First-principles data

At the r2SCAN+rVV10 level, Cu4Zn3Ga2 (space group R-3m) shows a bulk modulus K of 120 GPa.
At the DFT (r2SCAN) level, the Ca32HfTi7N32 (1-11) surface (space group P1) (remark: may be polar) shows a surface energy σ of 1.28 J m⁻².
According to hybrid DFT (HSE06), strontium triarsenide (space group C2/m) has a volume per atom of 25.7 Å³/atom.
At the r2SCAN+rVV10 level, pyrochlore La2Hf2O7 (space group Fd-3m) shows a volume per atom of 14.1 Å³/atom.
At the r2SCAN+rVV10 level, AuSn3 (space group I-42m) shows a volume per atom of 24.4 Å³/atom.
At the DFT (PBEsol) level, the (11-24) surface of ZrBeSi (space group P63/mmc) shows a work function Φ of 4.22 eV.
At the G0W0 from r2SCAN (with r2SCAN's spin-orbit coupling added) level, rhombohedral arsenic telluride shows a theoretical smallest direct gap from G0W0 with spin-orbit coupling of 0.32 eV and a theoretical G₀W₀+SOC gap difference E_g(direct) − E_g(fundamental) of 0.03 eV.
At the DFT (r2SCAN) level, the Zr5Sn2C3 (0001) surface (space group R-3m) shows a r²SCAN ΔE_ads(H) of -1.531 eV, an energy of adsorption of CO (r²SCAN meta-GGA) of -3.23 eV and a r²SCAN adsorption energy difference ΔE_H − ΔE_CO of 1.70 eV.